- bare Al(111) slab, surface Al atom (bonded to 7 Al, and to Cl and Ti of the adsorbate; 0.2 Å above the adsorbate-free surface's top heavy atom) beside the adsorbed product of the step TiCl4 → TiCl3* + Cl*, adsorbate coverage of 0.91 per nm²: RPBE ΔSCF on r2SCAN+rVV10 geometries (remark: its lab check passed, but had no case like this; the product may have lower forms) BE(Al 2p3/2) relative to the Fermi edge with single-line experimental calibration 73.08 eV, Al 2p3/2 binding energy shift relative to the substrate peak 0.43 eV
- AlN(0001) surface with three F atoms per four surface Al atoms, surface Al atom (bonded to 3 N; 2.1 Å below the adsorbate-free surface's top heavy atom) beside reacted InMe3 (split into C2H6In (on Al and F) and CH3 (on Al)), adsorbate coverage of 1.00 per nm²: HSE06 ΔSCF on r2SCAN+rVV10 geometries (remark: its lab check passed, but had no case like this; the slab has an unscreened polarization field; the slab's own field lowers the top's lines by roughly 0.55 eV against the substrate's; its calibration, in a metal, may not carry over; other products may be lower) Al 2p3/2 BE (vs. E_vac of the adsorbate-free surface, one-point calibration to experiment) 80.74 eV
- amorphous Al2O3 with 7.2 OH per nm², surface Al atom (bonded to 4 O, and to O of the adsorbate; 1.8 Å below the adsorbate-free surface's top heavy atom) beside intact adsorbed Hf(OiPr)4, coverage 0.45 per nm²: HSE06 ΔSCF on r2SCAN+rVV10 geometries (remark: its lab check passed, but had no case like this; one small patch, and a learned potential made the glass; the surface is metastable, as it has a lower form; its calibration, in a metal, may not carry over) Al 2p3/2 BE (vs. E_vac of the adsorbate-free surface, one-point calibration to experiment) 79.47 eV